When Hf₆C₅N in P-3m1, #164 is calculated with vdW-DF-cx, the density of states within about 0.4 eV of the Fermi level is 0.150 states/eV per atom.
When L12 trinickel aluminide is calculated with SevenNet-l3i5 (machine-learned potential), the formation energy is -0.46 eV/atom. Experiment gives it a formation enthalpy of -0.3967 eV/atom (cubic, 298 K).